Crystal & Space group & System & Functional & Result \\
\hline
SnPtS$_3$Se & Cm & ε_[001] = +1%, uniaxial & HSE06+D3(BJ) & lowest optical phonon at the zone centre (negative if imaginary) 94.18 cm⁻¹ \\
In$_2$Te & Cmcm & ε$_{biax}$ = -2% in the (100) plane & r2SCAN & lowest optical phonon at the zone centre (negative if imaginary) 28.70 cm⁻¹ \\
MgCa$_2$S$_3$ & Immm & - & PBEsol & lowest optical phonon at the zone centre (negative if imaginary) 107.7 cm⁻¹ \\
Cu$_2$TiSTe$_2$ & C2/m & - & r2SCAN & lowest optical phonon at the zone centre (negative if imaginary) 41.99 cm⁻¹; mean lattice thermal conductivity at 300 K 2.925 W/(m K); mean lattice thermal conductivity at 300 K with a single isotope of each element 2.943 W/(m K) \\
Ba2Sb2Se5 & P21/c & - & r2SCAN & lowest optical phonon at the zone centre (negative if imaginary) -59.71 cm⁻¹; mean electronic relative permittivity 8.002; long-wavelength refractive index (mean over directions) 2.829 \\
TiS & P6$_3$/mmc & (10-10) in-plane biaxial strain of -2.4%, no out-of-plane cell relaxation & HSE06 & lowest optical phonon at the zone centre (negative if imaginary) 280.3 cm⁻¹ \\
Gd$_3$RbNa$_2$S$_6$ & C2/m & - & PBEsol & lowest optical phonon at the zone centre (negative if imaginary) 73.72 cm⁻¹ \\
AuCuGa$_2$O$_4$ & P-6m2 & - & r2SCAN & lowest optical phonon at the zone centre (negative if imaginary) 50.44 cm⁻¹ \\
KTaF$_6$ & Fm-3m & cell parameters taken from RbTaF$_6$ & HSE06 & lowest optical phonon at the zone centre (negative if imaginary) 46.80 cm⁻¹ \\
Li4AgAu3O4 & C2/m & - & SevenNet-l3i5 (machine-learned potential) & lowest optical phonon at the zone centre (negative if imaginary) 46.39 cm⁻¹ \\
BaSrPb$_4$Te$_6$ & C2/m & - & PBEsol & lowest optical phonon at the zone centre (negative if imaginary) 33.10 cm⁻¹ \\
Sc$_4$SnC$_2$Se & P-6m2 & - & MACE-MPA-0 (machine-learned potential) & lowest optical phonon at the zone centre (negative if imaginary) 53.62 cm⁻¹ \\
Ba2SrSc & P4mm & - & PBEsol & lowest optical phonon at the zone centre (negative if imaginary) 47.26 cm⁻¹ \\
FeAs$_2$ & I4/mcm & - & PET-OMat-S (machine-learned potential) & lowest optical phonon at the zone centre (negative if imaginary) 100.8 cm⁻¹ \\
Na8SF6 & R-3 & - & r2SCAN & lowest optical phonon at the zone centre (negative if imaginary) 66.56 cm⁻¹ \\
Ca$_2$IrPtN$_2$ & Pmmm & - & PBEsol & lowest optical phonon at the zone centre (negative if imaginary) 62.22 cm⁻¹ \\